DFT results

At the B2GP-PLYP-D3(BJ)//ωB97X-D3(BJ) level, F-atom loss on electron ionization of gaseous SnF$_2$(OH) (products: SnF(OH)⁺ + F + 2 e⁻) (remark: not checked against measurements) shows a thermochemical threshold energy at 0 K of 12.88 eV. At the DFT-PBEsol level, the H adatom on the (111) surface of platinum (Pt) [Fm-3m] (unreconstructed, with the B step (close-packed, with a triangular microfacet), on the vicinal (332) surface with terraces 12.8 Å wide, one H per 8.3 Å of step, with H in the terrace's middle, in an fcc hollow, bonded to 3 Pt of the terrace) shows a height above the unrelaxed terrace of 0.95 Å and a shortest H-Pt distance of 1.82 Å. At the ωB97M-V/SMD//B3LYP-D4 level, the second intermediate in the aqueous cleavage of the Ga-O bond of Ga(OH)2(H2O)-OIn(OH)2(H2O) (a cluster model of an oxide of In, Ga, Zn or Sn, such as IGZO or ITO) by HF with H3O⁺ (3 further explicit waters, etchant at 1 mol/L, its parts already together, a path on which the metal first binds the new group; at this point: with the bond whole and a new group other than water on the metal) shows a Ga-O Wiberg bond order (bond to the leaving group) of 0.23, an intrinsic atomic orbital charge on the central Ga of 1.39 e, an intrinsic atomic orbital charge on the leaving O of -0.69 e and a Ga-F Wiberg bond order (new bond) of 0.52. According to a collision-limit estimate on ωB97M-V//PBE0-D3(BJ) with Lindemann falloff, the gas-phase reaction HfCl3 → HfCl2 + Cl (remark: not checked against measurements; spin-contaminated) has a log10 of an upper bound on the rate constant in s⁻¹ (300 °C, in 100 Pa of N2) of -30.4. According to r2SCAN+rVV10//rev-vdW-DF2, cyclo-CH$_2$CH$_2$CH$_2$CHCH adsorbed on Mo(111) (remark: the same calculation in rev-vdW-DF2 missed its lab check) has an adsorption energy (negative if bound) of -1.97 eV and a formation energy (against CH4(g) and H2(g)) of 3.46 eV. At the DFT-PBEsol level, migration of the Mo$_\text{Co}$–v$_\text{Co}$ pair in fluorite-type cobalt disilicide [Fm-3m] (path: the lowest for long-range travel) (remark: not checked against measurements) shows a migration barrier at a hydrostatic volume change of -1.5% of 2.657 eV, a migration barrier at a hydrostatic volume change of +1.5% of 2.476 eV, a migration barrier at -2% biaxial strain in the (001) plane in the most favourable orientation of 2.460 eV, a migration barrier at +2% biaxial strain in the (001) plane in the most favourable orientation of 2.432 eV, a migration barrier at -1% strain under uniaxial stress along [100] in the most favourable orientation of 2.560 eV and a migration barrier at +1% strain under uniaxial stress along [100] in the most favourable orientation of 2.488 eV. At the DD-RSH-CAM level, Sn on Se's site in alpha-GeSe [Pnma] (remark: a charge may not be stable) shows an emission width at 300 K (hole capture at charge -1) of 0.23 eV. According to r2SCAN on r2SCAN+rVV10 geometries, a proton bound to O at the 180° domain wall on (21-30) in wurtzite ZnO (an IDB* with a kink every 2½ cells, whose step moves those kinks, charge +1, one defect per 89 Å² of wall) (remark: not checked against measurements; the defect partly reverses its neighbours; uncorrected for its images' field, which can attract the wall) has a barrier for the wall to step through the defect (easier direction) of 0.594 eV, a barrier for the wall to step through the defect (harder direction) of 0.596 eV, a highest overall climb for the wall to pass the defect (easier direction) of 0.863 eV and a highest overall climb for the wall to pass the defect (harder direction) of 0.909 eV. At the DFT-r2SCAN level, an O atom (neighbours Zn at 1.96 Å (which has 4 O), Zn at 1.97 Å (3 O), In at 2.19 Å (6 O), In at 2.41 Å (6 O); 3.52 Å from the defect) at an O vacancy (charge +1; the missing O was bonded to 1 In and 2 Zn; nearest metals Zn at 1.8 Å, In at 2.1 Å, Zn at 2.5 Å, In at 3.5 Å and In at 3.5 Å) in non-crystalline In-Zn oxide of metal composition In:Zn = 2:1 (remark: a learned potential made the glass; this form is never the stable one in HSE06) shows a net s spin on the atom (in its PAW sphere) of 0.004 electrons and a net p spin on the atom (in its PAW sphere) of 0.050 electrons. According to DD-r2SCAN, O-site F next to O-site N in monoclinic hafnium oxide (in its lowest form at each charge) (remark: not checked against measurements) has a lowest principal value of the elastic dipole (positive if it expands the crystal) (charge 0) of 0.3 eV, a middle principal value of the elastic dipole (positive if it expands the crystal) (charge 0) of 2.4 eV and a highest principal value of the elastic dipole (positive if it expands the crystal) (charge 0) of 5.3 eV. At the r2SCAN+rVV10 level, lone indium atom on a free-standing one-layer 1H-MoS$_2$ membrane with one missing S atom in the top face (where it lands from below) shows a Bader charge of In of 0.73 e, a Hirshfeld moment of In of 0.01 μB, a net spin moment of 1 μB and a shortest In-S distance of 2.84 Å. At the LAK + defect scattering theory level, W on Nb's site in Nb [Im-3m] shows a residual resistivity in the dilute limit of 0.496 μΩ cm per at.%. According to PBEsol on r2SCAN geometries, the model's 3 Hf atoms bonded to eight O in the amorphous HfO2 in a stack of a-HfO$_2$ between ruthenium (0001) contacts (remark: atoms' shifts narrowly missed their lab check; one small model of the interface; the stack has a lower, rebuilt form; the shift's zero is unsure by a few tenths of an eV; the frozen core made Hf's shifts 21% too large in test molecules) has a mean initial-state Hf 4f binding-energy shift (relative to the mean line 3 to 5.5 Å from the metal in the amorphous HfO2) of -0.06 eV, a lowest initial-state Hf 4f binding-energy shift (relative to the mean line 3 to 5.5 Å from the metal in the amorphous HfO2) of -0.44 eV and a highest initial-state Hf 4f binding-energy shift (relative to the mean line 3 to 5.5 Å from the metal in the amorphous HfO2) of 0.28 eV. At the DFT-HSE06 level, near-interfacial V_O defect containing 2 added H atoms, a-HfO$_2$ on a-In$_2$O$_3$ (6.5 Å into the amorphous In2O3 from interface 1) (remark: one site in one model; one charge is only metastable; the passivant doesn't stay bonded at the defect; a nearby site is lower; a lower state of another sort isn't counted; includes a wider rearrangement of the stack; an unsure charge correction; this method missed its lab check) shows a transition level above valence band of amorphous In2O3 (+4/+2) of 3.15 eV. According to transition-state theory on ωB97M-V//r2SCAN+rVV10, the reaction O-H* + HfCl4 → O-HfCl3* + HCl at a full inhibitor layer of (dimethylamino)trimethylsilane (bound by SiMe3(NMe2) + H* → SiC3H9* + C2H7N; 2.5 per nm²), less one molecule per cell, on amorphous Si2N2O with 1.7 NH2, 3.4 OH and 3.4 NH per nm² (1.18 nm² cell, gas at 10 Pa) (remark: not checked against measurements; its edge-sharing tetrahedra may be unusually reactive; no saddle was found; one patch of a glass that a learned potential made; the products lie above the transition state; the slab has a lower form; with estimated vibrations) has a log10 of the net rate per site in s⁻¹, ignoring competing reactions (150 °C) of 3.6, a log10 of the net rate per site in s⁻¹, ignoring competing reactions (250 °C) of 3.2 and a log10 of the net rate per site in s⁻¹, ignoring competing reactions (350 °C) of 2.6. At the DFT-HSE06 level, BaPt5 [P6/mmm] (r2SCAN structure) shows a mean Fermi velocity of 6.66 ×10⁵ m/s.